First-principles data

Q: What does r²SCAN+rVV10 fit to orders give for GaCrSe3 (P-3m1)?
A: The magnon bandwidth from energy mapping is 130 meV and the Weiss temperature θ from a fit to spin-configuration energies is 504 K.

Task: estimate the r²SCAN result for Ca2Hg3In3 (Im-3m).
Answer: cell volume per atom 25.2 Å³ per atom

Q: What does GGA-PBE give for NaMnTiI7 (R3)?
A: The cell volume per atom is 56.0 Å³ per atom.

Q: What does r²SCAN give for Tl3B3S10 (P-1)?
A: The magnetic moment is 0.00 μ_B/atom.

Q: What does r²SCAN+rVV10 give for Y7Te8I5 (Imm2)?
A: The theoretical density is 4.40 g/cm3 and the atomisation energy per atom is 4.49 eV per atom.

Q: What does GGA-PBE give for double perovskite cesium sodium yttrium chloride?
A: The shear modulus μ is 9.8 GPa and the tensile modulus is 25 GPa.

Q: What does r²SCAN+U give for LiZnCrF6 (P312)?
A: The cell volume per atom is 11.1 Å³ per atom.

Q: What does r²SCAN give for TaOsGa2 (Cmcm)?
A: The magnetic moment is 0.00 μ_B/atom.

Q: What does GGA-PBE give for PbTeO3 (P41)?
A: The calculated VBM–CBM gap is 2.77 eV.

Task: estimate the r²SCAN result for CaMgSn (Pnma).
Answer: magnetic moment 0.00 μ_B/atom

Q: What does r²SCAN give for Zr2TiFe3Si3 (Ima2)?
A: The heat of formation is -0.66 eV per atom.

Q: What does r²SCAN+rVV10 give for AgCu3TiS4 (P-43m)?
A: The theoretical density is 4.75 g/cm3, the ΔE vs. competing phases is -7 meV per atom and the atomisation energy per atom is 4.34 eV per atom.

Task: estimate the r²SCAN result for Cs4SrS3 (Cmc21).
Answer: cell volume per atom 39.5 Å³ per atom

Q: What does r²SCAN give for Ba2TiOF6 (Cc)?
A: The theoretical density is 4.89 g/cm3, the ΔE vs. competing phases is 7 meV per atom and the atomisation energy per atom is 5.67 eV per atom.

Task: estimate the r²SCAN result for Li7H3O2 (I4/mmm).
Answer: cell volume per atom 9.8 Å³ per atom

Q: What does r²SCAN+U give for Ag5Mn4O10 (P1)?
A: The heat of formation is -1.12 eV per atom.

Q: What does r²SCAN linear response, mean field give for perovskite MgCoH3?
A: The mean-field Néel temperature T_N from linear-response theory is 1331 K.

Task: estimate the r²SCAN result for Cs5BiCrO3 (P2_1/m).
Answer: theoretical density 4.30 g/cm3 and atomisation energy per atom 3.13 eV per atom

Q: What does r²SCAN give for yttrium cobaltite (YCoO3) (Pnma)?
A: The theoretical density is 6.37 g/cm3 and the ΔE vs. competing phases is -9 meV per atom.

Task: estimate the r²SCAN+U+rVV10 result for MnTi2Br6 (P-31m).
Answer: calculated min. direct gap 2.11 eV

Task: estimate the r²SCAN result for K2Sr2W3O12 (P1).
Answer: heat of formation -2.62 eV per atom

Q: What does r²SCAN give for ScOs2O6 (P2_1/c)?
A: The maximum atomic magnetic moment μ_max is 0.46 μ_B, the saturation magnetisation μ_0M_s is 0.00 T, the spin polarization ratio at the Fermi energy (absolute value) is 0.0 % and the E(lowest non-FM order) − E(FM) is -10.2 meV per magnetic atom.

Task: estimate the an optimally tuned hybrid (PBE-based, with a spin-orbit correction) result for thallium tetrachlorozincate (Tl2ZnCl4) (I-42m).
Answer: min. direct gap minus Eg (optimally tuned hybrid DFT) 0.01 eV

Task: estimate the r²SCAN+rVV10 result for AgBe2InTe4 (I-42m).
Answer: heat of formation -0.34 eV per atom